Calculated properties

compound & symmetry & measured & method & G [GPa] & Young's modulus [GPa] \\
\hline
Ca2AlVO6 & P21/c & - & r²SCAN+U & 116 & 292 \\
SiC & R$\bar{3}$ & SiC (phase not stated): shear modulus 187 GPa (ceramic); SiC (α (mainly 6H), P63mc): Young's modulus 453 GPa (ceramic, hot-pressed, Al-based sintering aid, ultrasonic wave speeds) & DFT (r2SCAN) & 79 & 200 \\